Calculated properties

AM05 predicts that a neutral hydrogen interstitial defect (H_i) in Cl2IK [R-3m] (28 atoms/cell) has a net μ_spin per cell of 1 μ_B and a maximum local spin moment of 0.382 μ_B.
HISS predicts that the (001) face of CoRu5Sc6 [Immm] (13.4 Å slab) has a WF of 4.16 eV.
DD-RSH-CAM gives substitutional fluorine on the oxygen site (FO) (site 1 of 2) in BaO2 [Cmce] (1 in every 16 substituted) (remark: doubtful) a theoretical max. energy gap near E_F of 3.687 eV.
r2SCAN meta-GGA gives CsRbLi2SiO4 [P-1] an average electron effective mass of 0.47 m₀.